LiRhPtBi in F-43m, #216
functional: GGA-PBEsol
remark: doubtful: the average over energy may be far from the value at the Fermi level itself, and can even change the other way
DOS within ~0.2 eV of EF: 0.882 states/eV per atom

HfNiSi2 in P4/mmm, #123
functional: GGA-PBEsol
DOS within ~0.2 eV of EF: 0.458 states/eV per atom
⟨vF⟩: 5.106 10⁵ m/s

Pd3TeSe5 in P3m1, #156
functional: PBE+D3(BJ)
DOS within ~0.2 eV of EF: 0.445 states/eV per atom

Ge2C3 in R3m, #160, under 2 GPa
functional: r2SCAN+rVV10
remark: doubtful
DOS within ~0.2 eV of EF: 0.150 states/eV per atom

In4AlN3Sb2 in R3m, #160
functional: PW91
remark: doubtful
DOS within ~0.2 eV of EF: 0.234 states/eV per atom

Nb2CIn MAX phase in P6_3/mmc, #194
functional: r2SCAN+SOC
DOS within ~0.2 eV of EF: 0.435 states/eV per atom

W2Ru3 in I4/mmm, #139
functional: RPBE
DOS within ~0.2 eV of EF: 0.892 states/eV per atom

NbWMo in P3m1, #156, under 6 GPa
functional: GGA-PBE
DOS within ~0.2 eV of EF: 0.481 states/eV per atom
⟨vF⟩: 7.998 10⁵ m/s

TaMo in Cmmm, #65
functional: rev-vdW-DF2
DOS within ~0.2 eV of EF: 0.730 states/eV per atom

LuCu5 in F-43m, +2% biaxial strain in the (001) plane
functional: rSCAN
DOS within ~0.2 eV of EF: 0.511 states/eV per atom

Ca2N in R-3m
functional: PBE+D3(BJ)
DOS within ~0.2 eV of EF: 0.312 states/eV per atom
⟨vF⟩: 4.446 10⁵ m/s

1T-PtSe2 in P-3m1
functional: rev-vdW-DF2
DOS within ~0.2 eV of EF: 0.248 states/eV per atom

Ti4C3N in R-3m, #166, biaxially strained by -1.5% in the (0001) plane
functional: GGA-PBE
DOS within ~0.2 eV of EF: 0.222 states/eV per atom
E_strained − E_unstrained: 8.648 meV/atom
average in-plane stress (σxx + σyy)/2 (tensile > 0): -9.158 GPa

Zr2InBiTe2 in P-4m2
functional: GGA-PBE
remark: doubtful
DOS within ~0.2 eV of EF: 0.243 states/eV per atom

FePt2Ni in Pmmm, #47, -2.4% uniaxial strain parallel to [001]
functional: GGA-PBEsol
DOS within ~0.2 eV of EF: 1.093 states/eV per atom
⟨vF⟩: 3.140 10⁵ m/s
spin polarization ratio near the Fermi energy: -26.90 %
maximum site-projected spin moment: 2.897 μ_B
E_strained − E_unstrained: 8.066 meV/atom
uniaxial stress (tension positive): -8.498 GPa

hcp cadmium in P6_3/mmc, #194
functional: r²SCAN
DOS within ~0.2 eV of EF: 0.240 states/eV per atom
⟨vF⟩: 13.38 10⁵ m/s